{"compound": "monoclinic Ga2O3", "system": "N–vacancy defect pair (N_{O}–V_{O}), O sites: CN = 4 to Ga, d_avg = 2.01 Å, and CN = 3 to Ga, d_avg = 1.87 Å, M = 1 μB (q = +2), 0 μB (q = +1), metastable at q = +1", "method": "HISS", "remark": "the host also self-traps holes; such values missed their lab check", "emission linewidth at 0 K for hole capture by the +1 charge state [eV]": 0.56}
{"compound": "baddeleyite-type HfO2", "system": "C–Si defect pair (C_{O}–Si_{Hf}), oxygen site having 4 hafnium neighbours, mean distance 2.20 Å, excess of spin-up over spin-down worth 0 μB at charge +2 and 1 μB at charge +1, charge +2 relaxed to a metastable form", "method": "HSE06 hybrid DFT", "remark": "it has rearranged away from the named sites; one charge is never the lowest (negative U); such values missed their lab check", "emission FWHM at 0 K for electron capture in charge state +2 [eV]": 0.55}
{"compound": "cubic diamond (C)", "system": "interstitial B, spin-polarized, total moment 1 μB at charge state 0 and 0 μB at charge state -1", "method": "DD-r2SCAN", "remark": "the same atoms are lower as another defect; may be a broken-symmetry spin state; it has rearranged away from the named sites; such values missed their lab check", "emission FWHM at 0 K for electron capture in charge state 0 [eV]": 0.34, "emission linewidth at 0 K for hole capture by the -1 charge state [eV]": 0.30}
{"compound": "4H-SiC", "space_group": "P63mc", "system": "Sc–C defect pair (Sc_{Si}–C_{i}), at a cubic (k) Si lattice site, total spin moment 0 μB in the +1 charge state and 1 μB in the 0 charge state", "method": "r2SCAN meta-GGA", "remark": "such values missed their lab check", "emission FWHM at 0 K for electron capture in charge state +1 [eV]": 0.38, "emission linewidth at 0 K for hole capture by the 0 charge state [eV]": 0.42}
{"compound": "ceria (CeO2)", "space_group": "Fm-3m", "system": "O vacancy, spin-polarized, total moment 0 μB at charge state +2 and 1 μB at charge state +1", "method": "r2SCAN meta-GGA", "remark": "depends on the cell's size; such values missed their lab check", "emission linewidth at 0 K for hole capture by the +1 charge state [eV]": 0.27}
{"compound": "MgO", "space_group": "Fm-3m", "system": "Nb on Mg's site, net spin 1 μB at charge +2 and 2 μB at charge +1", "method": "DD-r2SCAN", "remark": "such values missed their lab check", "emission FWHM at 0 K for electron capture in charge state +2 [eV]": 0.80}
{"compound": "diamond cubic Si", "space_group": "Fd-3m", "system": "Al–Ga defect pair (Al_{Si}–Ga_{Si}), spin-polarized, total moment 0 μB at charge state 0 and 1 μB at charge state -1", "method": "HSE06 hybrid DFT", "remark": "such values missed their lab check", "emission FWHM at 0 K for electron capture in charge state 0 [eV]": 0.21, "emission linewidth at 0 K for hole capture by the -1 charge state [eV]": 0.14}
{"compound": "wurtzite ZnO", "space_group": "P63mc", "system": "In on Zn's site next to interstitial H, net spin 1 μB at charge +1 and 0 μB at charge 0, in a metastable form at charge +1", "method": "DD-r2SCAN", "remark": "one charge is never the lowest (negative U); the pair isn't bound at some charges; such values missed their lab check", "emission linewidth at 0 K for hole capture by the 0 charge state [eV]": 0.41}
{"compound": "HfZrO4", "space_group": "Pc", "system": "C on O's site next to interstitial H, on the O site with 1 Hf + 2 Zr neighbours at a mean 2.11 Å, net spin 0 μB at charge +1 and 1 μB at charge 0", "method": "DD-r2SCAN", "remark": "a lower electronic state was found; one charge is never the lowest (negative U); one vibration describes it poorly; the host also self-traps holes; such values missed their lab check", "emission linewidth at 0 K for hole capture by the 0 charge state [eV]": 0.48}
{"compound": "hafnon (HfSiO4)", "system": "Cu-for-Hf substitution, spin-polarized, total moment 1 μB at charge state -2 and 0 μB at charge state -3", "method": "HSE06 hybrid DFT", "remark": "such values missed their lab check", "emission FWHM at 0 K for electron capture in charge state -2 [eV]": 0.54, "emission linewidth at 0 K for hole capture by the -3 charge state [eV]": 0.55}
{"compound": "cubic Y2O3", "space_group": "Ia-3", "system": "Sn on Y's site, on the Y site with 6 O neighbours at a mean 2.28 Å, net spin 1 μB at charge 0 and 0 μB at charge -1", "method": "HISS", "remark": "one charge is never the lowest (negative U); the host also self-traps holes; such values missed their lab check", "emission linewidth at 0 K for hole capture by the -1 charge state [eV]": 0.59}
{"compound": "cubic InP", "space_group": "F-43m", "system": "In self-interstitial, spin-polarized, total moment 1 μB at charge state +2 and 0 μB at charge state +1", "method": "HISS", "remark": "such values missed their lab check", "emission FWHM at 0 K for electron capture in charge state +2 [eV]": 0.16, "emission linewidth at 0 K for hole capture by the +1 charge state [eV]": 0.19}
{"compound": "wurtzite GaN", "space_group": "P63mc", "system": "P–F defect pair (P_{N}–F_{i}), spin-polarized, total moment 1 μB at charge state 0 and 0 μB at charge state -1", "method": "HISS", "remark": "one charge is never the lowest (negative U); such values missed their lab check", "emission FWHM at 0 K for electron capture in charge state 0 [eV]": 0.57, "emission linewidth at 0 K for hole capture by the -1 charge state [eV]": 0.41}
{"compound": "zinc-blende ZnSe", "space_group": "F-43m", "system": "Ge-for-Zn substitution, spin-polarized, total moment 0 μB at charge state +2 and 1 μB at charge state +1", "method": "DD-r2SCAN", "remark": "such values missed their lab check", "emission FWHM at 0 K for electron capture in charge state +2 [eV]": 0.28, "emission linewidth at 0 K for hole capture by the +1 charge state [eV]": 0.25}
{"compound": "α-Al2O3", "system": "Te-for-O substitution, spin-polarized, total moment 1 μB at charge state +1 and 0 μB at charge state 0", "method": "DD-r2SCAN", "remark": "such values missed their lab check", "emission FWHM at 0 K for electron capture in charge state +1 [eV]": 0.69, "emission linewidth at 0 K for hole capture by the 0 charge state [eV]": 0.63}
{"compound": "zinc-blende ZnS", "space_group": "F-43m", "system": "Pb-for-Zn substitution, spin-polarized, total moment 1 μB at charge state +1 and 0 μB at charge state 0", "method": "HISS", "remark": "such values missed their lab check", "emission FWHM at 0 K for electron capture in charge state +1 [eV]": 0.33, "emission linewidth at 0 K for hole capture by the 0 charge state [eV]": 0.28}
{"compound": "wurtzite AlN", "space_group": "P63mc", "system": "Ge on Al's site next to a vacancy of N, net spin 1 μB at charge +1 and 0 μB at charge 0", "method": "HSE06 hybrid DFT", "remark": "such values missed their lab check", "emission FWHM at 0 K for electron capture in charge state +1 [eV]": 0.51, "emission linewidth at 0 K for hole capture by the 0 charge state [eV]": 0.51}
{"compound": "β-Si3N4", "system": "C–C defect pair (C_{Si}–C_{Si}), μ_tot(q = 0) = 0 μB, μ_tot(q = -1) = 1 μB, q = -1 in a metastable atomic configuration", "method": "HISS", "remark": "one charge is never the lowest (negative U); the pair isn't bound at some charges; such values missed their lab check", "emission FWHM at 0 K for electron capture in charge state 0 [eV]": 0.61, "emission linewidth at 0 K for hole capture by the -1 charge state [eV]": 0.85}
{"compound": "tetragonal SrTiO3", "space_group": "I4/mcm", "system": "Cr on Ti's site, net spin 1 μB at charge +1 and 2 μB at charge 0", "method": "HISS", "remark": "depends on the cell's size; may include a distortion of the host itself; such values missed their lab check", "emission FWHM at 0 K for electron capture in charge state +1 [eV]": 0.58}
{"compound": "sinoite (Si2N2O)", "system": "Sb-for-Si substitution, spin-polarized, total moment 0 μB at charge state -1 and 1 μB at charge state -2", "method": "HSE06 hybrid DFT", "remark": "one charge is never the lowest (negative U); the same atoms are lower as another defect; such values missed their lab check", "emission linewidth at 0 K for hole capture by the -2 charge state [eV]": 0.55}
{"compound": "alpha-quartz SiO2", "system": "Hf–F defect pair (Hf_{Si}–F_{i}), μ_tot(q = 0) = 1 μB, μ_tot(q = -1) = 0 μB, q = 0 in a metastable atomic configuration", "method": "HSE06 hybrid DFT", "remark": "such values missed their lab check", "emission FWHM at 0 K for electron capture in charge state 0 [eV]": 0.81}
{"compound": "cubic BN", "space_group": "F-43m", "system": "B vacancy, spin-polarized, total moment 3 μB at charge state 0 and 2 μB at charge state -1", "method": "DD-r2SCAN", "remark": "such values missed their lab check", "emission FWHM at 0 K for electron capture in charge state 0 [eV]": 0.62, "emission linewidth at 0 K for hole capture by the -1 charge state [eV]": 0.59}
{"compound": "cubic AlAs", "system": "Al vacancy, spin-polarized, total moment 3 μB at charge state 0 and 2 μB at charge state -1", "method": "HSE06 hybrid DFT", "remark": "the spin is unsure; such values missed their lab check", "emission linewidth at 0 K for hole capture by the -1 charge state [eV]": 0.15}
{"compound": "zinc-blende CdTe", "system": "Ta-for-Cd substitution, spin-polarized, total moment 0 μB at charge state +3 and 1 μB at charge state +2", "method": "DD-r2SCAN", "remark": "such values missed their lab check", "emission FWHM at 0 K for electron capture in charge state +3 [eV]": 0.15}
{"compound": "monoclinic ZrO2", "space_group": "P21/c", "system": "interstitial C, net spin 1 μB at charge -1 and 0 μB at charge -2, in a metastable form at charge -2", "method": "HSE06 hybrid DFT", "remark": "one charge is never the lowest (negative U); the host also self-traps holes; such values missed their lab check", "emission linewidth at 0 K for hole capture by the -2 charge state [eV]": 0.57}